Compound & Space group & Case & Theory & Result \\
\hline
TiSnS4 & No. 74 & (110) face, film thickness 10.2 Å & PBE & average nearest-neighbor distance 2.396 Å; slab thickness between the outermost nuclei 8.440 Å; shortest nearest-neighbor distance 2.290 Å \\
Y2BiO2 & No. 139 & (100) face, film thickness 9.7 Å & LDA & density of states N(E) averaged over approximately E_F ± 0.2 eV 0.184 states/eV per atom \\
ZrVWC2 & No. 160 & (11-20) face, film thickness 9.3 Å & PBEsol & average nearest-neighbor distance 2.057 Å; slab thickness between the outermost nuclei 7.995 Å; shortest nearest-neighbor distance 1.940 Å \\
TiGeO4 & No. 65 & (100) face, film thickness 12.8 Å & RPBE & ionization energy 7.38 eV \\